Calculated properties

Task: estimate the r2SCAN+rVV10+SOC result for tetragonal Ta2Pd (P4/nmm, #129) (at a pressure of 2 GPa).
Answer: volume 16.6 Å³ per atom

Task: estimate the PBEsol result for cubic aluminum phosphide.
Answer: volume 20.5 Å³ per atom

Q: What does BEEF-vdW give for triclinic YScS4 (P-1, #2)?
A: The volume is 21.6 Å³ per atom.

Task: estimate the r2SCAN+SOC result for VPtAl2 (P4/mmm).
Answer: volume 14.1 Å³ per atom

Q: What does LDA give for cubic NbIr2Al (Fm-3m, #225)?
A: The volume is 14.8 Å³ per atom.

Q: What does PET-OMAD-S (machine-learned potential) give for Ru2GaAl (P4/mmm)?
A: The volume is 13.2 Å³ per atom.

Task: estimate the BEEF-vdW result for tetragonal Zr4Zn3In (P4/mmm, #123).
Answer: volume 19.7 Å³ per atom

Task: estimate the r2SCAN result for tetragonal ScAg2Ga2 (I4/mmm, #139).
Answer: volume 18.4 Å³ per atom

Q: What does PBEsol give for rhombohedral TiNbC2 (R-3m, #166)?
A: The volume is 10.5 Å³ per atom.

Task: estimate the BEEF-vdW result for MoZrSnSe6 (R3).
Answer: volume 27.3 Å³ per atom

Task: estimate the HSE06 result for trigonal Ag2CuAl9 (P-3m1, #164).
Answer: volume 16.3 Å³ per atom

Task: estimate the WC result for CsCl-type PdIn.
Answer: volume 17.2 Å³ per atom

Q: What does HSE06 give for tetragonal ordered AlP0.25As0.5Sb0.25 (I-4, #82)?
A: The volume is 23.7 Å³ per atom.

Task: estimate the N12 result for tetragonal SrAg2Se2 (I4/mmm, #139).
Answer: volume 22.9 Å³ per atom

Task: estimate the optB88-vdW result for delafossite YCuO2 (R-3m, #166) (uniaxial strain ∥ [11-20]: -2%).
Answer: volume 15.3 Å³ per atom

Task: estimate the r2SCAN result for La2AuCuGe2 (P3m1).
Answer: volume 23.1 Å³ per atom